First-principles data

When orthorhombic Ag₂SbScSe₄ (Ama2) (using the Ag₂SbGaSe₄ cell parameters) is calculated with PBEsol, the avg. NN distance rNN is 2.553 Å and the average Sc-site bond length (4 nearest neighbors) is 2.556 Å.
When orthorhombic In₃Al₂AsSb₄ (Imm2) (using the In₃Ga₂AsSb₄ cell parameters) is calculated with r2SCAN, the avg. NN distance rNN is 2.706 Å and the average Al-site bond length (4 nearest neighbors) is 2.655 Å.
We ran PBEsol on tetragonal LuPt₂Al₂ intermetallic (P4/nmm) (using the LaPt₂Al₂ cell parameters) and found that its avg. NN distance rNN is 2.650 Å and its average Lu-site bond length (16 nearest neighbors) is 3.319 Å.
We ran PBEsol on tetragonal iron palladium antimonide (FePd₆Sb) (P4/mmm) (+3% biaxial strain in (001), no Poisson relaxation) and found that its avg. NN distance rNN is 2.772 Å, its shortest Fe nearest-neighbour distance is 2.744 Å and its distance from Fe to its farthest first-shell neighbor is 2.858 Å.
We ran PBEsol on tetragonal BaEuCu₂Se₂F₂ (P4mm) (+2% biaxial strain in (001), no Poisson relaxation) and found that its avg. NN distance rNN is 2.518 Å, its shortest F nearest-neighbour distance is 2.493 Å and its distance from F to its farthest first-shell neighbor is 2.931 Å.
When tetragonal PdGa₅ intermetallic (I4/mcm) (+4.5% shear, axes [110] and [001]) is calculated with r2SCAN, the avg. NN distance rNN is 2.585 Å, the shortest Pd nearest-neighbour distance is 2.482 Å and the distance from Pd to its farthest first-shell neighbor is 2.732 Å.
We ran r2SCAN on monoclinic NbTa₄PtAl₂ intermetallic (Pm) (using the NbMo₄PtAl₂ cell parameters) and found that its avg. NN distance rNN is 2.554 Å.
We ran r2SCAN+D3(BJ) on orthorhombic silver indium sulfide (AgInS) (Ima2) (using the AgAuS cell parameters) and found that its avg. NN distance rNN is 2.588 Å and its average In-site bond length (2 nearest neighbors) is 2.752 Å.
We ran r2SCAN on rhombohedral InGa₃BBi₅ (R3m) (using the InGa₃BSb₅ cell parameters) and found that its avg. NN distance rNN is 2.577 Å and its average distance from the Bi site to its first coordination shell is 2.634 Å.
We ran PBEsol on LaHg2Cd (Fm-3m) (on the lattice of LaHg2Tl) and found that its avg. NN distance rNN is 3.216 Å and its average Cd-site bond length (8 nearest neighbors) is 3.216 Å.
We ran r2SCAN on rhombohedral titanium indium gallium carbide (Ti₄InGaC₂) (R-3m) (using the Hf₄InGaC₂ cell parameters) and found that its avg. NN distance rNN is 2.429 Å and its average Ti-site bond length (3 nearest neighbors) is 2.199 Å.
When LiNbIrTl (F-43m) (on the lattice of LiNbIrAl) is calculated with PBEsol, the avg. NN distance rNN is 2.648 Å and the average Tl-site bond length (8 nearest neighbors) is 2.648 Å.
When C3H9IGe (P21/m) (on the lattice of C3H9ISn) is calculated with rVV10, the avg. NN distance rNN is 1.269 Å and the average Ge-site bond length (3 nearest neighbors) is 1.969 Å.
We ran r2SCAN on NaCl-type ScSe (-4.5% biaxial strain in (111), no Poisson relaxation) and found that its avg. NN distance rNN is 2.653 Å, its shortest Sc nearest-neighbour distance is 2.653 Å and its distance from Sc to its farthest first-shell neighbor is 2.653 Å.
When tetragonal SrRhNiBiSb (P4/nmm) (+2.25% shear, axes [100] and [001]) is calculated with r2SCAN, the avg. NN distance rNN is 2.736 Å, the shortest Bi nearest-neighbour distance is 2.680 Å and the distance from Bi to its farthest first-shell neighbor is 2.706 Å.
We ran r2SCAN+rVV10 on monoclinic SrPbSCl₂ (P2/m) (using the SrCaSCl₂ cell parameters) and found that its avg. NN distance rNN is 2.856 Å and its average Pb-site bond length (6 nearest neighbors) is 2.911 Å.
We ran r2SCAN on tetragonal Ta₂Au₃ intermetallic (I4/mmm) (uniaxially strained by +2% along [100], zero transverse strain) and found that its avg. NN distance rNN is 2.881 Å, its shortest Au nearest-neighbour distance is 2.874 Å and its distance from Au to its farthest first-shell neighbor is 3.026 Å.
When C2H6Cl5TaTe (Cmc21) (+3.6% shear strain between [010] and [001]) is calculated with HSE06+D3, the avg. NN distance rNN is 1.647 Å, the shortest Te nearest-neighbour distance is 2.120 Å and the distance from Te to its farthest first-shell neighbor is 2.121 Å.
We ran r2SCAN on trigonal manganese bismuth oxide (MnBi₂O₆) (P-31m) (remark: doubtful: the cell's symmetry or starting geometry may have kept it from a lower structure) and found that its avg. NN distance rNN is 2.015 Å and its average Mn-site bond length (6 nearest neighbors) is 1.952 Å.
We ran r2SCAN on tetragonal TaW₄Cr₄ intermetallic (I4/mmm) (+2% biaxial strain in (001), no Poisson relaxation) and found that its avg. NN distance rNN is 2.633 Å, its shortest Ta nearest-neighbour distance is 2.719 Å and its distance from Ta to its farthest first-shell neighbor is 3.055 Å.
When In7BiO12 (P1) (on the lattice of BiSb7O12) is calculated with rev-vdW-DF2, the avg. NN distance rNN is 2.139 Å and the average distance from the In site to its first coordination shell is 2.185 Å.
When C10H10Cl2ZnN6O2 (P-1) (on the lattice of C10H10Cl2HgN6O2) is calculated with HSE06+D3, the avg. NN distance rNN is 1.266 Å and the average Zn-site bond length (6 nearest neighbors) is 2.442 Å.
When a sheet of Pb2SeTe is calculated with PBEsol, the avg. NN distance rNN is 2.887 Å, the vertical distance between the top and bottom atoms is 3.097 Å, the a-axis length is 4.442 Å, the lattice parameter b is 4.465 Å and the average distance from the Pb site to its first coordination shell is 2.963 Å.
When tetragonal copper indium aluminum telluride (CuIn₄AlTe₈) (P-42m) (using the CuGa₄AlTe₈ cell parameters) is calculated with PBEsol, the avg. NN distance rNN is 2.612 Å and the average In-site bond length (4 nearest neighbors) is 2.754 Å.
We ran r2SCAN on orthorhombic RhCu₂ intermetallic (Cmcm) (using the NiCu₂ cell parameters) and found that its avg. NN distance rNN is 2.477 Å and its average Rh-site bond length (12 nearest neighbors) is 2.506 Å.
When monoclinic C₇H₆As₂ (P2₁) (using the C₇H₆P₂ cell parameters) is calculated with HSE06+D3, the avg. NN distance rNN is 1.231 Å and the average distance from the As site to its first coordination shell is 1.659 Å.
We ran PBEsol on tetragonal yttrium manganese platinum arsenide (Y₂MnPt₄As₃) (P-4m2) (using the Y₂MnNi₄As₃ cell parameters) and found that its avg. NN distance rNN is 2.437 Å and its average distance from the Pt site to its first coordination shell is 2.363 Å.
We ran r2SCAN+D3(BJ) on orthorhombic C₂H₆S₂ (P2₁2₁2₁) (+1.5% shear, axes [100] and [010]) and found that its avg. NN distance rNN is 1.192 Å, its shortest C nearest-neighbour distance is 1.088 Å and its distance from C to its farthest first-shell neighbor is 1.092 Å.
We ran PBEsol on orthorhombic Ni₃Cd intermetallic (Pmm2) (using the Ni₃Ag cell parameters) and found that its avg. NN distance rNN is 2.468 Å and its average Cd-site bond length (12 nearest neighbors) is 2.595 Å.
When tetragonal lanthanum chromium aluminum oxide (La₂CrAlO₆) (P4/mmm) (using the Ac₂CrAlO₆ cell parameters) is calculated with HSE06, the avg. NN distance rNN is 2.086 Å and the average La-site bond length (12 nearest neighbors) is 2.749 Å.
We ran r2SCAN on orthorhombic strontium bismuth tantalum oxide (Sr₂BiTaO₆) (Amm2) (using the Ba₂BiTaO₆ cell parameters) and found that its avg. NN distance rNN is 2.105 Å and its average Sr-site bond length (11 nearest neighbors) is 3.081 Å.
When orthorhombic Cs₄Au₂AsP (Amm2) (uniaxially strained by -2.4% along [100], zero transverse strain) is calculated with HSE06, the avg. NN distance rNN is 3.052 Å, the shortest As nearest-neighbour distance is 2.508 Å and the distance from As to its farthest first-shell neighbor is 2.508 Å.